Simulation summary

[LAK on r2SCAN geometries] amorphous In-Ga-O with In:Ga = 2:1, Ga atom (bonded to 5 O; to 6 O without the defect; 2.30 Å from the defect) at an O vacancy (charge 0; the missing O was bonded to 1 In and 2 Ga; nearest metals Ga at 2.0 Å, In at 2.1 Å, Ga at 2.3 Å, In at 2.4 Å and In at 3.2 Å) (remark: such values missed their lab check; a learned potential made the glass): nuclear quadrupole coupling constant C_Q of ⁷¹Ga = -23.0 MHz
[r2SCAN with semicore states] In-Ga-Zn oxide (amorphous, 4:2:3 metal atomic ratio), Ga atom (bonded to 4 O at 1.82 to 1.85 Å), undefected host, quenched structure no. 1 (remark: such values missed their lab check; a learned potential made the glass): nuclear quadrupole coupling constant C_Q of ⁷¹Ga = -8.2 MHz
[HSE06 on r2SCAN geometries] amorphous Ga2O3, Ga atom (bonded to 4 O; 3.61 Å from the defect) at an O vacancy (charge 0; the missing O was bonded to 3 Ga; nearest metals Ga at 1.6 Å, Ga at 1.6 Å, Ga at 1.9 Å, Ga at 3.4 Å and Ga at 3.5 Å) (remark: such values missed their lab check; a learned potential made the glass): nuclear quadrupole coupling constant C_Q of ⁷¹Ga = 20.5 MHz
[r²SCAN] amorphous In-Ga-O with In:Ga = 1:2, Ga atom (with a share of the trapped electrons; neighbours O at 1.87, 1.88 and 1.92 Å; nearest metal In at 2.54 Å; 1.44 Å from the defect) at an O vacancy (charge 0; the missing O was bonded to 1 In and 2 Ga; nearest metals Ga at 1.4 Å, Ga at 2.0 Å, In at 2.1 Å, Ga at 3.4 Å and Ga at 3.4 Å) (remark: such values missed their lab check; a learned potential made the glass): nuclear quadrupole coupling constant C_Q of ⁷¹Ga = -16.0 MHz, quadrupolar asymmetry parameter ηQ = 0.88